DFT results

| crystal | symmetry | case | functional | result |
|---|---|---|---|---|
| CuAlS2 | P-4m2 | Al on S's site | r2SCAN with HSE06 band edges | unpaired electron count at charge +1 0.00; unpaired electron count at charge 0 1; unpaired electron count at charge -1 0.00 |
| paratellurite (tellurium dioxide) | - | N_O | r2SCAN with HSE06 band edges | unpaired electron count at charge +3 0.00; unpaired electron count at charge +2 1; unpaired electron count at charge +1 0.00; unpaired electron count at charge -1 0.00 |